DFT results

tetragonal SrTiO$_{3}$ (I4/mcm, #140), substitutional iridium impurity at the titanium site (Ir$_{Ti}$), charge +2, spin 3/2, about C1 symmetry, nucleus: Ir with 6 O at 1.89 to 1.92 Å, part of the defect and with the most spin by PBEsol on HSE06 geometries (remark: transition-metal guests' couplings missed their lab check; much of the isotropic part may be the PAW potential's error; the PAW potential made test molecules' isotropic parts too large; some of the distortion may be the host's own; the orbital term is left out, and may be large; the isotropic part lacks core polarization) → Fermi contact hyperfine coupling of ¹⁹³Ir -46.1 MHz
monoclinic ZrO$_{2}$ (P2$_{1}$/c, #14), substitutional iridium impurity at the zirconium site (Ir$_{Zr}$), charge +3, spin 2, about C1 symmetry, nucleus: Ir with 6 O at 1.86 to 2.00 Å, part of the defect and with the most spin by DD-PBE0 on HSE06 geometries (remark: transition-metal guests' couplings missed their lab check; much of the isotropic part may be the PAW potential's error; the PAW potential made test molecules' isotropic parts too large; the orbital term is left out, and may be large; the isotropic part lacks core polarization) → Fermi contact hyperfine coupling of ¹⁹³Ir -55.8 MHz